| formula | space group | system | method | remark | net magnetization [μB per atom] |
|---|---|---|---|---|---|
| MnCO3 | No. 13 | - | r2SCAN meta-GGA | not the ground state | 1.00 |
| HoVO4 | I41/a | (001) surface, 5.5 Å film | DFT (PBEsol) | - | 0.67 |
| La2CoMnO6 | No. 148 | (11-20) face, 10.9 Å film | DFT (PBEsol) | - | 0.52 |
| MnPdNiGa | No. 119 | (1 0 0) face, 9.5 Å film | r²SCAN+rVV10 | - | 1.15 |
| Fe7InC2 | No. 225 | - | PBEsol+SOC | - | 1.18 |
| RhCo2Pt | I-4m2 | - | HISS | - | 1.41 |
| RhNi3 | No. 139 | (1 0 0) face, 7.1 Å film | HSEsol | doubtful: the cells may be in different spin or electronic states, so their differences needn't come from the stated change | 1.00 |
| Sc3Mn2IrSnGe2 | No. 38 | - | r2SCAN meta-GGA | - | 0.82 |
| ZrMnPt2 | No. 139 | - | mBEEF | - | 1.07 |
| TiMn2S6 | No. 12 | sheet, 1 layer | DFT-LDA | - | 0.62 |
| PdFe5Pt | No. 8 | - | SCAN+rVV10 | - | 2.18 |
| MgFe4Rh5 | P4/mmm | (110) surface, 6.3 Å film | r2SCAN meta-GGA | - | 1.78 |